compound  space group  functional  direct absorption edge (α = 1 μm⁻¹) [eV]  calculated onset energy in excess of the band gap E_g [eV]  direct absorption edge (α = 10 μm⁻¹) [eV]  coefficient of direct absorption for 589 nm light [per μm]  ideal solar cell efficiency for a 0.5 μm thick absorber with direct absorption only [%]
C20H28Cd3N2O20  P-1, #2  r2SCAN+rVV10 shifted to the HSE06 gap  4.15  0.07  4.30  0.00  0.0